compound; space group; case; method; remark; density of states within about 0.4 eV of the Fermi energy [states/eV per atom]
SrCaY2Au4Zn4; C2/m; +2.4% biaxial strain in the (001) plane; DFT-HSE06; doubtful: the average over energy may be far from the value at the Fermi level itself, and can even change the other way; 0.524